Within PBEsol, the In_Cd defect (next to 3 S and 1 Te) in Cd2MgSTe2 (P3m1, trigonal) (sublattice concentration 1/8) (remark: doubtful) is found to have a total magnetization of the cell of 0.106 Bohr magnetons and a maximum spin magnetic moment on a single atom of 0.023 Bohr magnetons. C substituting for O (3-fold site) in M-YTaO4 (C2/c) (12.5% C) was studied in PBEsol+SOC, where its total magnetization of the cell equals 1.998 Bohr magnetons, its maximum spin magnetic moment on a single atom equals 0.669 Bohr magnetons and its maximum absolute m_orb over all atomic sites equals 0.013 Bohr magnetons. Within HSE06, the Ge_Ni defect (site 1 of 3) in magnesium nickel oxide MgNi2O4 (C2/m, monoclinic) (sublattice concentration 1/8) is found to have a total magnetization of the cell of 8 Bohr magnetons and a maximum spin magnetic moment on a single atom of 1.718 Bohr magnetons. Within r2SCAN, the Na_Mg defect (5-fold site) in Mg3BN3 (magnesium boron nitride) (P4/mmm, tetragonal) (sublattice concentration 1/24) (remark: doubtful) is found to have a total magnetization of the cell of 1 Bohr magnetons. Cl substituting for O (site 5 of 6) in K2Cu3Se4O12 (P-1) (1 in 24) was studied in PBEsol, where its total magnetization of the cell equals 5 Bohr magnetons and its maximum spin magnetic moment on a single atom equals 0.616 Bohr magnetons. Within LDA, the Ta_Mo defect in MoK3O3F3 (R3, rhombohedral) (25% Ta doping) is found to have a total magnetization of the cell of 1 Bohr magnetons and a maximum spin magnetic moment on a single atom of 0.201 Bohr magnetons. Within PBEsol, the Au_Ge defect (site 2 of 3) in calcium metagermanate wollastonite (sublattice concentration 1/6) is found to have a total magnetization of the cell of 1 Bohr magnetons and a maximum spin magnetic moment on a single atom of 0.370 Bohr magnetons. Ta substituting for Hf in Ba4HfO6 (R-3c) (1 in 4) was studied in PBEsol, where its total magnetization of the cell equals 1 Bohr magnetons and its maximum spin magnetic moment on a single atom equals 0.081 Bohr magnetons. The Ir_Si defect in cubic perovskite strontium metasilicate (sublattice concentration 1/8) was studied in r2SCAN+D3(BJ)-ATM, where its total magnetization of the cell equals 1 Bohr magnetons. The neutral V_Li defect in La2LiSbO6 (P21/c, monoclinic) (40-atom simulation cell) was studied in WC, where its total magnetization of the cell equals 1 Bohr magnetons and its maximum spin magnetic moment on a single atom equals 0.083 Bohr magnetons. Within r2SCANh, the Na_Ba defect (site 2 of 4) in barium chromium nitride Ba5CrN5 (C2/m, monoclinic) (sublattice concentration 1/20) is found to have a total magnetization of the cell of 1 Bohr magnetons and a maximum spin magnetic moment on a single atom of 0.013 Bohr magnetons. The Fe_Mn defect in magnesium manganese sulfide Mg5MnS6 (C2/m, monoclinic) (sublattice concentration 1/4) was studied in PBEsol, where its total magnetization of the cell equals 19 Bohr magnetons and its maximum spin magnetic moment on a single atom equals 4.323 Bohr magnetons. The neutral V_Zn defect (site 2 of 4) in cadmium zinc sulfide Cd3Zn4S7 (Cm, monoclinic) (28-atom simulation cell) was studied in r2SCAN (remark: doubtful: the moment doesn't fit the electron count, so bands are partly filled on this k-mesh), where its total magnetization of the cell equals 0.998 Bohr magnetons and its maximum spin magnetic moment on a single atom equals 0.217 Bohr magnetons. Within PBEsol, neutral antisite U on the Zn sublattice in cubic double perovskite ZnUBa2O6 (40-atom supercell) is found to have a total magnetization of the cell of 4 Bohr magnetons. Within WC, the Ru_Ti defect (site 1 of 2) in hexagonal barium titanate (P63/mmc, hexagonal) (sublattice concentration 1/6) is found to have a total magnetization of the cell of 2 Bohr magnetons and a maximum spin magnetic moment on a single atom of 1.280 Bohr magnetons. Within LDA, the Ir_Nb defect (6-fold site) in cesium strontium niobium oxide CsSr2Nb3O10 (P4/mmm, tetragonal) (sublattice concentration 1/6) (remark: doubtful: the moment doesn't fit the electron count, so bands are partly filled on this k-mesh) is found to have a total magnetization of the cell of 1.894 Bohr magnetons and a maximum spin magnetic moment on a single atom of 0.926 Bohr magnetons. Within r2SCAN+rVV10, a neutral H vacancy in K2H6SnO6 (R-3) (60-atom cell) is found to have a total magnetization of the cell of 1 Bohr magnetons and a maximum spin magnetic moment on a single atom of 0.719 Bohr magnetons. The Bi_Te defect in Sr2OTe (P4/nmm, tetragonal) (sublattice concentration 1/8) was studied in EV93, where its total magnetization of the cell equals 0.993 Bohr magnetons. The Sn_Sb defect (next to 3 Al and 1 Ga) in ordered Ga0.375Al0.625As0.75Sb0.25 (Cm, monoclinic) (sublattice concentration 1/6) was studied in r2SCAN (remark: doubtful: the moment doesn't fit the electron count, so bands are partly filled on this k-mesh), where its total magnetization of the cell equals 0.555 Bohr magnetons and its maximum spin magnetic moment on a single atom equals 0.072 Bohr magnetons. Within TM, the Pt_Sc defect in 3R-CuScO2 (sublattice concentration 1/7) is found to have a total magnetization of the cell of 0.999 Bohr magnetons and a maximum spin magnetic moment on a single atom of 0.579 Bohr magnetons. Within r2SCAN+rVV10, the Se_Cl defect (site 2 of 3) in MoSCl3 (P-1, triclinic) (sublattice concentration 1/24) is found to have a total magnetization of the cell of 7 Bohr magnetons and a maximum spin magnetic moment on a single atom of 0.776 Bohr magnetons. O substituting for F (site 1 of 3) in CuSiF6 (P-1) (16.7% O) was studied in PBEsol, where its total magnetization of the cell equals 2 Bohr magnetons and its maximum spin magnetic moment on a single atom equals 0.823 Bohr magnetons. Within r2SCAN, the Mo_Ta defect (site 1 of 2) in tantalum niobium vanadium oxide Ta2NbVO10 (Amm2, orthorhombic) (sublattice concentration 1/4) is found to have a total magnetization of the cell of 1 Bohr magnetons and a maximum spin magnetic moment on a single atom of 0.250 Bohr magnetons. Within EV93, the neutral V_Ca defect in calcium scandium nickel oxide CaSc4NiO8 (R3m, rhombohedral) (56-atom simulation cell) is found to have a total magnetization of the cell of 5.996 Bohr magnetons and a maximum spin magnetic moment on a single atom of 1.565 Bohr magnetons.